- interstitial H in the Si3N4/Si(111) interface region, site in a-Si3N4 at 3.1 Å from interface no. 2, coordinated by 2 Si in the +1 state and by 1 Si in the -1 state: HSE06 (remark: one site in one model; its depth differs with its charge) M_tot (spin) for charge state -1 0.00 μ_B, length of the shortest bond formed by the H atom, with Si, charge state -1 1.455 Å, IAO partial charge on H (charge state -1) -0.14 e
- AuAl2 (Fm-3m), P migration by the interstitial mechanism, at rest P takes a site of Au and pushes that atom out, at the highest saddle for diffusion in three dimensions, P next to 3 Al and 3 Au, host Al displaced off the lattice sites: r2SCAN (remark: rough, from a coarse k-mesh) relaxation volume ΔV_rel 14.8 Å^3
- gaseous SiCl3(OSiH3), name: trichloro(siloxy)silane: binary-encounter-Bethe (BEB) theory on G0W0 levels//ωB97X-D3(BJ) (remark: not checked against measurements) electron-impact TICS at 12 eV 0.00147 Å², electron-impact TICS at 15 eV 1.76 Å², electron-impact TICS at 20 eV 6.04 Å², electron-impact TICS at 30 eV 12.1 Å², electron-impact TICS at 50 eV 16.9 Å², electron-impact TICS at 70 eV 17.8 Å²
- alpha-Al2O3 (R-3c), C on Al's site next to C on O's site, charge 0, spin 1/2, about C1 symmetry, nucleus: O with 4 Al at 1.86 to 1.98 Å, 2.78 Å from the atom with the most spin: DD-PBE0 on HSE06 geometries isotropic part of the ¹⁷O hyperfine tensor -16.9 MHz, uniaxial hyperfine constant b of the oxygen-17 nucleus (A∥ = a + 2b) -5.94 MHz, ¹⁷O quadrupole coupling constant 2.31 MHz, ∫(ρ↑ − ρ↓) dV over the atom's Voronoi cell 0.035 electrons
- a free-standing (100) film of 6 cation layers cut from polar orthorhombic (Pca21) ZrO2, polar axis c, 1×2 cell, bare, doped with 1 Sr for Zr and 1 O vacancy per 51 Å² cell, dopants in the outermost cation layer: r2SCAN+rVV10 (remark: not checked against measurements) layer-resolved mean bond-vector change on doping, cation layer 1 from the dopant side 0.77 Å, layer-resolved mean bond-vector change on doping, cation layer 2 from the dopant side 0.47 Å, layer-resolved mean bond-vector change on doping, cation layer 3 from the dopant side 0.21 Å, layer-resolved mean bond-vector change on doping, cation layer 4 from the dopant side 0.08 Å, layer-resolved mean bond-vector change on doping, cation layer 5 from the dopant side 0.06 Å, layer-resolved mean bond-vector change on doping, cation layer 6 from the dopant side 0.04 Å
- polar orthorhombic (Pca21) ZrO2 with La on 12.5% of the cation sites and compensating vacancies on 3.12% of the O sites, clamped to the polar phase's (111) plane at 0% biaxial strain, in its own lowest orientation, one quasi-random Zr28La4O62 cell: PBEsol (remark: not checked against measurements; the best-oriented polar phase is strongly distorted) shortest lattice parameter of the pseudocubic cell 5.130 Å, pseudocubic lattice parameter bpc, with apc ≤ bpc ≤ cpc 5.187 Å, maximum pseudocubic lattice parameter 5.254 Å
- aminated monoclinic HfO2(001), with 3.8 bridging NH2 and 3.8 bridging OH per nm², then modified (NH2 replaced by Cl: 0.9 per nm²), recoil ejection of HfCl from the surface, HfCl launched outward along the surface normal with 17.14 eV, all its atoms at one velocity, 5 Hf-O surface bonds, Hf 2.54 Å below the highest atom, 1.06 nm² cell at 0 K, single run, the outgoing fragment being the kicked atoms with any ligands still hanging on, minus any that broke away: r2SCAN molecular dynamics (remark: may be off, as the trajectory didn't conserve energy well) departing fragment's kinetic energy normal to the surface at 281.8 fs 2.65 eV, departing fragment's kinetic energy normal to the surface at 314.8 fs 2.43 eV, departing fragment's kinetic energy normal to the surface at 347.8 fs 2.33 eV
- reaction IrCp(CO)2* → Ir(cyclo[CCHCHCHCH])(CO)2* + H* on Ir(111): harmonic transition-state theory on optB88-vdW//rev-vdW-DF2 (remark: the same calculation in rev-vdW-DF2 missed its lab check on barriers; an adsorbate's ring lies on the surface, and has nearly left its metal) log10 k_fwd (s⁻¹) at 200 °C 5.9, log10 k_fwd (s⁻¹) at 300 °C 7.2, log10 k_fwd (s⁻¹) at 400 °C 8.2, log10 kb (s⁻¹ per site, unit coverages) at 300 °C 3.3